formula	symmetry	system	theory	remark	result
baddeleyite (ZrO2)	-	(F_O + F_i) complex, charge 0, on the O site with 3 Zr at 2.05 to 2.16 Å, atom: Zr with 6 O at 2.05 to 2.33 Å and 2 F at 2.31 to 2.44 Å, 2.3 Å from the defect	PBEsol ΔSCF on r2SCAN geometries	such values missed their lab check, which had only other elements	binding-energy shift of the Zr 3d photoemission peak from its position in the defect-free material 0.49 eV
all-amorphous ZrO2-on-Al2O3 stack	-	Zr atom (bonded to 7 O at 2.02 to 2.28 Å; 3.0 Å from the defect's centre; 3.2 Å into the amorphous ZrO2 from the interface) at an O vacancy (charge +2; 1.7 Å into the amorphous ZrO2 from the interface) in a stack	r2SCAN ΔSCF on HSE06 geometries	atoms' shifts narrowly missed their lab check; one small model of the interface; includes a wider rearrangement of the stack	defect-induced shift in the Zr 3d binding energy of the same atom 0.37 eV
all-amorphous Hf0.5Zr0.5O2-on-SiO2 stack	-	Zr atom (bonded to 6 O at 1.99 to 2.58 Å; 5.7 Å into the amorphous Hf0.5Zr0.5O2 from the interface) in a stack	r2SCAN ΔSCF on HSE06 geometries	atoms' shifts narrowly missed their lab check; one small model of the interface	Zr 3d binding energy shift relative to the average inside the amorphous Hf0.5Zr0.5O2 -0.05 eV
hafnium zirconium oxide (HfZrO4)	Pc	(V_O + V_O) complex, polar orthorhombic phase, Hf and Zr in alternate (001) planes, charge 0, on the O site with 2 Hf at 2.12 to 2.24 Å and 2 Zr at 2.15 to 2.26 Å, atom: Zr with 5 O at 2.03 to 2.24 Å, 2.1 Å from the defect	PBEsol ΔSCF on r2SCAN geometries	such values missed their lab check, which had only other elements	binding-energy shift of the Zr 3d photoemission peak from its position in the defect-free material -1.41 eV
monoclinic ZrO2(001) on amorphous SiO2	-	Zr atom (bonded to 7 O at 2.06 to 2.25 Å; 6.3 Å into the monoclinic ZrO2 from the interface) in a stack	HSE06 ΔSCF	atoms' shifts narrowly missed their lab check; one small model of the interface	ΔEB(Zr 3d) relative to the average inside monoclinic ZrO2 -0.07 eV
o-phase Hf0.5Zr0.5O2 MIM stack with TiN(111) as both electrodes	-	Zr atom (bonded to 4 O at 2.18 to 2.74 Å, 1 N at 2.19 Å and 1 Al at 3.12 Å; bonded to the added Al; 2.5 Å into the orthorhombic Hf0.5Zr0.5O2 from the electrode's outer plane that the polarization points towards) at Al on Ti's site (in the electrode's outer plane that the polarization points towards) in a stack	LAK ΔSCF on r2SCAN geometries	atoms' shifts narrowly missed their lab check; one small model of the interface; includes a wider rearrangement of the stack; atoms move off their sites; the stack's own moments are left out; without the defect, a final state screened by an electron from the metal, up to 1 eV under the poorly screened one; a final state screened by an electron from the metal, up to 1 eV under the poorly screened one	defect-induced shift in the Zr 3d binding energy of the same atom -0.29 eV
ZrO2/SiO2 (IL)/Si(001)	-	Zr atom (bonded to 8 O at 2.09 to 2.48 Å; 2.2 Å into the amorphous ZrO2 from the SiO2/ZrO2 interface nearest the channel's upper face) in a stack	HSE06 ΔSCF	atoms' shifts narrowly missed their lab check; one small model of the interface; a final state kept from drawing electrons into an empty level	Zr 3d binding energy shift relative to the average inside the amorphous ZrO2 0.32 eV
alpha-quartz SiO2	P3221	(Zr_Si + V_Si) complex, charge 0, atom: Zr with 6 O at 1.91 to 2.79 Å, part of the defect	PBEsol ΔSCF on r2SCAN geometries	such values missed their lab check, which had only other elements	Zr 3d binding energy minus that of zirconium substituting for silicon in charge state 0 0.37 eV
TiN(001)/a-ZrO2/TiN(001) (+5.2 O/nm²)	-	Zr atom (bonded to 6 O at 2.07 to 2.24 Å and 1 N at 2.71 Å; 2.7 Å into the amorphous ZrO2 from the electrode's outer plane) in a stack	r2SCAN ΔSCF	atoms' shifts narrowly missed their lab check; one small model of the interface; the shift's zero is unsure by a few tenths of an eV	Zr 3d core-level shift with respect to the mean binding energy in a-ZrO2 3–5.5 Å from the metal 0.16 eV
monoclinic HfO2	P21/c	Zr on Hf's site next to interstitial H, charge +1, atom: Zr with 7 O at 2.04 to 2.30 Å, part of the defect	r2SCAN ΔSCF	such values missed their lab check, which had only other elements; less sure, as charge may have moved towards the hole	Zr 3d binding energy minus that of zirconium substituting for hafnium in charge state 0 0.34 eV; core-hole screening contribution to the Zr 3d binding-energy shift with respect to substitutional Zr_Hf with charge 0 0.00 eV
amorphous ZrO2 between Pt(111) electrodes	-	Zr atom (bonded to 5 O at 2.04 to 2.15 Å and 2 Pt at 2.83 to 3.41 Å; 2.5 Å into the amorphous ZrO2 from the electrode's outer plane) in a stack	r2SCAN ΔSCF	atoms' shifts narrowly missed their lab check; one small model of the interface; the shift's zero is unsure by a few tenths of an eV	Zr 3d core-level shift with respect to the mean binding energy in a-ZrO2 3–5.5 Å from the metal -0.49 eV